Calculated properties

GaBNP, substitutional Zn on the Ga site in a sheet, 1 in 8 / PBEsol / substitution energy: 1.3 eV
Sn2InPt9 (P4/mmm), neutral Pt-on-Sn antisite defect, 24-atom cell / rev-vdW-DF2 / density of states within about 0.4 eV of the Fermi level: 0.794 states/eV per atom
AlFe2LaO6 (Imm2) / HSE03 / magnetic moment: 1.0 μB per atom
Al2Ga3As5 (I-4m2), substitutional Zn on the Ga site (site 2 of 2), 1 in 9 / r2SCAN / substitution energy: 1.0 eV